Calculated properties

[DFT (r2SCAN)] ZnCu4Pt5 [No. 123]: mean atoms-in-molecules (AIM) basin volume for Pt = 17.2 Å^3, mean atoms-in-molecules (AIM) basin volume for Cu = 10.1 Å^3, mean atoms-in-molecules (AIM) basin volume for Zn = 9.9 Å^3
[DFT (r2SCAN)] Ga4Ni2Ti3 [No. 12]: mean atoms-in-molecules (AIM) basin volume for Ti = 10.9 Å^3, mean atoms-in-molecules (AIM) basin volume for Ni = 15.0 Å^3, mean atoms-in-molecules (AIM) basin volume for Ga = 16.5 Å^3
[r²SCAN+rVV10] AgK2CsO2 [No. 139]: mean atoms-in-molecules (AIM) basin volume for Cs = 35.8 Å^3, mean atoms-in-molecules (AIM) basin volume for K = 19.4 Å^3, mean atoms-in-molecules (AIM) basin volume for Ag = 30.0 Å^3, mean atoms-in-molecules (AIM) basin volume for O = 17.2 Å^3
[r²SCAN+rVV10] C10H30N4NiO6 [P-1]: mean atoms-in-molecules (AIM) basin volume for N = 12.1 Å^3, mean atoms-in-molecules (AIM) basin volume for H = 5.1 Å^3, mean atoms-in-molecules (AIM) basin volume for Ni = 9.2 Å^3, mean atoms-in-molecules (AIM) basin volume for C = 7.9 Å^3, mean atoms-in-molecules (AIM) basin volume for O = 16.1 Å^3
[DFT (r2SCAN)] Ir2B [No. 43]: mean atoms-in-molecules (AIM) basin volume for Ir = 15.4 Å^3, mean atoms-in-molecules (AIM) basin volume for B = 5.8 Å^3
[DFT (r2SCAN)] wadeite-type ZrRb2Si3O9: mean atoms-in-molecules (AIM) basin volume for Rb = 26.0 Å^3, mean atoms-in-molecules (AIM) basin volume for Zr = 10.0 Å^3, mean atoms-in-molecules (AIM) basin volume for Si = 2.8 Å^3, mean atoms-in-molecules (AIM) basin volume for O = 16.8 Å^3
[DFT (r2SCAN)] LaAs2P [No. 6]: mean atoms-in-molecules (AIM) basin volume for La = 21.3 Å^3, mean atoms-in-molecules (AIM) basin volume for As = 24.0 Å^3, mean atoms-in-molecules (AIM) basin volume for P = 26.0 Å^3
[DFT (r2SCAN)] AuYBaSi3 [No. 69]: mean atoms-in-molecules (AIM) basin volume for Ba = 24.4 Å^3, mean atoms-in-molecules (AIM) basin volume for Y = 17.8 Å^3, mean atoms-in-molecules (AIM) basin volume for Au = 28.3 Å^3, mean atoms-in-molecules (AIM) basin volume for Si = 22.3 Å^3